Calculated properties

With scalar-relativistic LDA, we obtain for an isolated pair of neutral Sc and Zn atoms (lowest electronic state found, classical scattering by the repulsive part of the potential, by centre-of-mass energy) (remark: not checked against measurements) a momentum-transfer cross section (at 100 eV) of 3.41 Å², a momentum-transfer cross section (at 300 eV) of 2.01 Å², a momentum-transfer cross section (at 1000 eV) of 1.04 Å² and a momentum-transfer cross section (at 3000 eV) of 0.531 Å².
With scalar-relativistic r2SCAN, we obtain for the F–Fe pair (neutral atoms, isolated) (lowest electronic state found, classical scattering by the repulsive part of the potential, by centre-of-mass energy) (remark: not checked against measurements) a momentum-transfer cross section (at 100 eV) of 2.18 Å², a momentum-transfer cross section (at 300 eV) of 1.24 Å², a momentum-transfer cross section (at 1000 eV) of 0.620 Å² and a momentum-transfer cross section (at 3000 eV) of 0.277 Å².
Calculations on the Cu–Cd pair (neutral atoms, isolated) (lowest electronic state found, classical scattering by the repulsive part of the potential, by centre-of-mass energy) with scalar-relativistic ωB97M-V (remark: not checked against measurements) yield a momentum-transfer cross section (at 100 eV) of 4.38 Å², a momentum-transfer cross section (at 300 eV) of 2.75 Å², a momentum-transfer cross section (at 1000 eV) of 1.48 Å² and a momentum-transfer cross section (at 3000 eV) of 0.796 Å².
Calculations on the Sc–Re pair (neutral atoms, isolated) (lowest electronic state found, classical scattering by the repulsive part of the potential, by centre-of-mass energy) with scalar-relativistic ωB97M-V (remark: not checked against measurements) yield a momentum-transfer cross section (at 100 eV) of 3.99 Å², a momentum-transfer cross section (at 300 eV) of 2.60 Å², a momentum-transfer cross section (at 1000 eV) of 1.48 Å² and a momentum-transfer cross section (at 3000 eV) of 0.789 Å².
With scalar-relativistic ωB97M-V, we obtain for the F–Co pair (neutral atoms, isolated) (lowest electronic state found, classical scattering by the repulsive part of the potential, by centre-of-mass energy) (remark: not checked against measurements) a momentum-transfer cross section (at 100 eV) of 2.22 Å², a momentum-transfer cross section (at 300 eV) of 1.26 Å², a momentum-transfer cross section (at 1000 eV) of 0.624 Å² and a momentum-transfer cross section (at 3000 eV) of 0.284 Å².
With scalar-relativistic LDA, we obtain for the Ca–Ru pair (neutral atoms, isolated) (lowest electronic state found, classical scattering by the repulsive part of the potential, by centre-of-mass energy) (remark: not checked against measurements) a momentum-transfer cross section (at 100 eV) of 3.68 Å², a momentum-transfer cross section (at 300 eV) of 2.37 Å², a momentum-transfer cross section (at 1000 eV) of 1.31 Å² and a momentum-transfer cross section (at 3000 eV) of 0.652 Å².
Calculations on the Li–C pair (neutral atoms, isolated) (lowest electronic state found, classical scattering by the repulsive part of the potential, by centre-of-mass energy) with scalar-relativistic PBE0 (remark: not checked against measurements) yield a momentum-transfer cross section (at 100 eV) of 0.745 Å², a momentum-transfer cross section (at 300 eV) of 0.322 Å², a momentum-transfer cross section (at 1000 eV) of 0.101 Å² and a momentum-transfer cross section (at 3000 eV) of 0.0259 Å².
Calculations on the Cd–In pair (neutral atoms, isolated) (lowest electronic state found, classical scattering by the repulsive part of the potential, by centre-of-mass energy) with scalar-relativistic CCSD(T) (remark: not checked against measurements; less sure, as one determinant describes the pair poorly) yield a momentum-transfer cross section (at 300 eV) of 3.55 Å².